Calculated properties

Q: What does r2SCAN+rVV10 give for HgCd7Te8 (space group F-43m)?
A: The average linear CTE at 1000 K is 4.9 ×10⁻⁶ K⁻¹ and the average linear CTE at 1300 K is 4.9 ×10⁻⁶ K⁻¹.